Calculated properties

crystal  case  theory  remark  F-Ga bond distance [Å]  F–Si bond length to the adsorbate [Å]
Ga₂O₃(010) (β phase) after fluorination, 2.9 terminal and 8.7 bridging F atoms per nm²  surface F atom (bonded to Ga, and to Si of the adsorbate; 0.1 Å below the adsorbate-free surface's top heavy atom) beside reacted SiMe3Cl (split into C3H9Si (on F) and Cl (on Ga)), surface coverage 0.73 nm⁻²  r²SCAN+rVV10  the surface is metastable, as it has a lower form; other products may be lower  2.05  1.70